Calculated properties

| formula | symmetry | case | functional | remark | result |
|---|---|---|---|---|---|
| SiCl₃CH₂CHCH₂ surface species on NiSi(010) with Ni and Si in the outermost layer (axis lengths b < a < c) | - | - | RPBE//rev-vdW-DF2 | the same calculation in rev-vdW-DF2 missed its lab check | adsorption energy (negative values indicate binding) -0.70 eV; ΔE_f [CH₄(g)/SiH₄(g)/HCl(g)/H₂(g) reference] 0.42 eV |
| decomposition of surface-bound H₂O₂ to surface-bound OOH and H on Ir(111) with 2.9 coadsorbed CH₂CHCH₂ per nm² | - | lateral cell area: 1.03 nm² | RPBE//rev-vdW-DF2 | it binds differently on the clean surface | ΔE_TS relative to the clean surface (gas-phase reference for both) 0.52 eV |
| wurtzite GaN(0001) capacitor with short-circuited Nb(110) electrodes | - | 8 cation planes thick, bcc Nb strained to fit the film, single domain, planes counted from the interface that the polarization points away from | r2SCAN+rVV10 | not checked against measurements; an electrode reconstructed; an interface reacted | layer-resolved out-of-plane cation–anion polar shift (cation layer 7) 0.67 angstrom; layer-resolved out-of-plane cation–anion polar shift (cation layer 8) -1.18 angstrom |
| atomic Si adsorbed on Si-terminated Mo3Si(110) precovered with 11.8 O per nm² | - | 1.35 nm² cell | rev-vdW-DF2 | the surface itself rearranges; the layer rearranges into a higher form than its reference, and a lower one may exist; the layer has a lower arrangement that the search missed | nearest-neighbor distance from adsorbate Si to surface Si 2.34 angstrom; nearest surface Mo distance from adsorbate Si 2.68 angstrom |
| interstitial-type O defect near the boundary of non-crystalline Al₂O₃ on non-crystalline InGa₃Zn₂O₈ | - | 6.9 Å deep in the amorphous InGa₃Zn₂O₈ measured from interface #2, number of bonds: 2 to O for charge +2 e, 1 to Ga and 2 to In for charge -2 e | HSE06 hybrid DFT | one site in one model; includes a wider rearrangement of the stack; the defect moves or rebonds away from this site; not converged with the cell's size; its depth differs with its charge; this method missed its lab check | Hubbard U of the defect level, U_eff, with q = 0 as the middle charge state 0.41 eV; Hubbard U of the defect level, U_eff, with q = -1 as the middle charge state -0.64 eV |
| gas-phase dissociation ZnH(OSiMe3) → ZnH + OSiMe3 | - | - | CCSD(T)//ωB97X-D3(BJ) | not checked against measurements | bond dissociation energy (BDE) at 0 K 4.88 eV |
| initially bare Si(111), with adatoms and rest atoms (2×2), after adsorbing 10.4 Br per nm² | - | removal of one surface atom as SiBr4(g), 1.53 nm² cell | rev-vdW-DF2//r2SCAN+rVV10 | not checked against measurements; a rebuilt layer, which a real surface needn't reach; an upper bound | removal energy at the easiest site found, with any ligands taken from the surface 0.44 eV |
| rupture of the Zr–N linkage of ZrF₃-NH₂, a molecular model of the oxidised zirconium nitride surface, by the F⁻ anion in aqueous medium | - | explicit solvation by 3 further H2O, 1 mol dm⁻³ etchant, mechanism in which the metal first coordinates the new ligand | ωB97M-V/SMD//B3LYP-D4 | this method missed its lab check; the change with temperature is unreliable; the metal has fewer neighbors than in many solids, so may react far more easily than its film; the metal may hold too few waters; ωB97M-V's barriers on metals are below measured ones | ΔG‡(80 °C, largest rise from reactants or any earlier minimum) 49.1 kJ mol⁻¹; log₁₀(k_TST/s⁻¹) per bond (80 °C, [etchant] = 1 M) 5.6 |
| BAs | F4̄3m | compressed along the [100] axis, cell otherwise free to relax | r2SCAN meta-GGA | - | transverse strain along [010] at 12% compressive strain 3.4 %; transverse strain along [010] at 14% compressive strain 4.2 %; transverse strain along [010] at 16% compressive strain 5.1 %; transverse strain along [010] at 18% compressive strain 6.0 %; transverse strain along [010] at 20% compressive strain 7.0 %; transverse strain along [010] at 22% compressive strain 8.1 % |
| bond scission of adsorbed CCHCH₂CHCCHCH₂CO that gives CCHCH₂CHCCHCHCO* and H* on platinum (111) | - | - | RPBE//rev-vdW-DF2 | - | activation energy from the adsorbed reactant 0.97 eV |
| cleavage of the Al–N bond by HF in water for the Al(NH₂)₂(NH₃)-NHAl(NH₂)₂(NH₃) cluster model of AlN | - | explicit solvation by 3 further H2O, 1 mol dm⁻³ etchant, mechanism in which the metal first coordinates the new ligand | B3LYP-D4/C-PCM | this method missed its lab check; the metal has fewer neighbors than in many solids, so may react far more easily than its film; the metal may hold too few waters; ωB97M-V's barriers on metals are below measured ones; forms with a further bridge, which can be much lower, were left out | ΔG at 25 °C from the lower to the upper of the two points defining the ωB97M-V barrier 45.4 kJ mol⁻¹ |
| gas-phase dissociative electron attachment e⁻ + ScCl3(NHMe2) → ScCl2(NHMe2)⁻ + Cl | - | - | CCSD(T)//ωB97X-D3(BJ) | not checked against measurements; a ground state's spin is unsure | thermodynamic threshold energy at 0 K 5.21 eV |
| Zn-Sn co-doped h-BN-like GaN (4.17% Zn, 4.17% Sn of cation sites), constrained to be planar | - | zero stress, one Ga₄₄Zn₂Sn₂N₄₈ special quasirandom structure (SQS) | r2SCAN+rVV10 | not checked against measurements | relative energy (wurtzite phase = 0) 462.3 meV per formula unit |
| hexagonal GaN | - | substitutional manganese impurity at the gallium site neighboring a vacant gallium site, ground-state configuration in each charge state | HSE06 hybrid DFT | the spin is unsure; not checked against measurements | formation energy change ΔE_form of the defect in charge state 0 for a -1.5% hydrostatic change in cell volume 49 meV; formation energy change ΔE_form of the defect in charge state 0 for a +1.5% hydrostatic change in cell volume -67 meV; change in defect formation energy at -2% biaxial strain in the (001) plane for charge state 0 138 meV; change in defect formation energy at +2% biaxial strain in the (001) plane for charge state 0 -286 meV; E_form(ε = -1%) − E_form(ε = 0), uniaxial σ ∥ [100], q = 0, lowest-energy orientation 21 meV; E_form(ε = +1%) − E_form(ε = 0), uniaxial σ ∥ [100], q = 0, lowest-energy orientation -54 meV |
| amorphous In-Ga-O with In:Ga = 3:1 | - | In atom (bonded to 6 O at 2.05 to 2.34 Å), non-defective cell, melt-quench realization 5 | r2SCAN meta-GGA | such values missed their lab check, which had only other elements; a learned potential made the glass | ¹¹⁵In quadrupolar coupling constant C_Q -140 MHz; η (EFG) 0.70 |
| SiO2 on Si(110) | - | O atom (bonded to 2 Si at 1.60 to 1.72 Å with an angle of 138°; 3.4 Å from the defect's centre; 0.1 Å into the amorphous SiO2 from the interface) at interstitial H (charge -1; 2.6 Å into the Si from the interface) in a stack | HSE06 hybrid DFT | one small model of the interface | O IAO charge (ground state) -0.95 e |
| ZnGaInO₄ | P2/m | nitrogen interstitial, Ga and Zn ordered in rows, charge 0, spin 1/2, about Cs symmetry, nucleus: O with 2 Ga at 1.94 to 2.00 Å and 2 Zn at 1.96 Å, 2.59 Å from the atom with the most spin | HSE06 hybrid DFT | - | ¹⁷O Fermi contact term 3.50 MHz; A_dip(¹⁷O) (A∥ = A_iso + 2A_dip) -1.12 MHz; C_Q(¹⁷O) 1.63 MHz; quadrupole asymmetry parameter 0.75; net unpaired spin inside the atomic Voronoi polyhedron 0.002 electrons; p-projected spin magnetization within the atom's PAW sphere 0.002 electrons |
| amorphous Al₂O₃ with 7.2 OH groups/nm² | - | C atom (in C2H5Zn; bonded to 3 H and C) of the adsorbed product of the step O-H* + ZnEt2 → O-ZnEt* + C2H6, surface concentration Γ = 0.90 nm⁻² | HSE06 ΔSCF on r2SCAN+rVV10 geometries | its lab check passed, but had no case like this; one small patch, and a learned potential made the glass; the surface is metastable, as it has a lower form; the product may have lower forms | C 1s core-level binding energy (CLBE, from the surface's pre-adsorption vacuum level, aligned to one measured peak) 290.10 eV |
| α-cristobalite SiO2(101) with 4.9 single silanols per nm² | - | reaction Zn-O-H* + AlMe3 → Zn-O-AlMe2* + CH4 (next cycle's ligand exchange; following O-H* + ZnMe2 → O-ZnMe* + CH4 and then O-ZnMe* + H2O → O-Zn(OH)* + CH4; the grafted Zn is bonded to one O and one OH of the surface), 1.63 nm² cell | HSE06-D3(BJ)//r2SCAN+rVV10 with a CCSD(T) cluster correction | not checked against measurements; includes a rearrangement after desorption | ΔE for desorption of the volatile product -0.09 eV |
| AlN(0001)-(2×2):H with N adatoms | - | reaction H(g) + H* → H2(g) (abstraction by a radical) at a surface N adatom, lateral cell area of 1.00 nm² | RPBE//r2SCAN+rVV10 | not checked against measurements | adsorption energy before reaction (negative if bound) 0.03 eV; reaction energy ΔE, separated reactants → separated products 0.33 eV; reaction energy ΔE, separated reactants → adsorbed products (before desorption) 0.34 eV; energy cost of desorbing the gaseous product from the surface 0.00 eV |
| aqueous cleavage of the In-O bond of In(OH)2(H2O)-OGa(OH)2(H2O) (a cluster model of an oxide of In, Ga, Zn or Sn, such as IGZO or ITO) by oxalic acid | - | explicit solvation by 3 further H2O, 1 mol dm⁻³ etchant, mechanism in which the metal first coordinates the new ligand | ωB97M-V/C-PCM//B3LYP-D4 | this method missed its lab check; the change with temperature is unreliable; the metal has fewer neighbors than in many solids, so may react far more easily than its film; the metal may hold too few waters; ωB97M-V's barriers on metals are below measured ones; forms with a further bridge, which can be much lower, were left out | log₁₀(k_TST/s⁻¹) per bond (80 °C, [etchant] = 1 M) 0.3 |
| a-In–Ga–Zn–O with cation ratio In:Ga:Zn = 2:1:3 | - | O atom (of those within 4 Å) whose 1s level changes most at an O vacancy (charge 0) | r2SCAN meta-GGA | such values missed their lab check; a learned potential made the glass; some sites may ionize in a larger cell; some sites include a lasting rearrangement of the glass | mean magnitude of the ¹⁷O quadrupolar coupling constant C_Q over 27 sites 3.09 MHz; minimum absolute nuclear quadrupole coupling constant C_Q of oxygen-17 among 27 sites 1.64 MHz; upper end of the range of ¹⁷O C_Q magnitudes across 27 sites 5.69 MHz; 1σ spread in the magnitude of C_Q(¹⁷O) across 27 sites 1.23 MHz; mean abs(C_Q) of ¹⁷O bonded to 2 In and 1 Ga (3 sites) 3.89 MHz; mean abs(C_Q) of ¹⁷O bonded to 2 In and 2 Zn (4 sites) 2.64 MHz |
| solid Fe(C11H5F6N3)(hfac)2 (C11H5F6N3 has SMILES FC(F)(F)c1cc(C(F)(F)F)nc(-c2ccccn2)n1) | - | 4 formula units per primitive cell of the P21/c molecular crystal | r2SCAN-D4//rev-vdW-DF2 | the same calculation in rev-vdW-DF2 missed its lab check on differences between like compounds | static sublimation energy without vibrational contributions 160.8 kJ mol⁻¹; subl. enthalpy (298 K, ΔE_static − 2RT approximation) 155.8 kJ mol⁻¹; DFT-D4 dispersion term in the electronic sublimation energy 96.8 kJ mol⁻¹ |
| zinc-blende ZnSe | F-43m | Cl on Se's site next to N on Se's site, charge 0, Cs symmetry, local vibrational mode: the highest of 4, mainly a stretch of Zn-N | r2SCAN meta-GGA | - | ω_harm 594 cm^-1; harmonic wavenumber for a supercell of 64 lattice sites with single-k-point sampling 596 cm^-1; ν̃_harm (¹⁴N → ¹⁵N at the defect's N) 576 cm^-1 |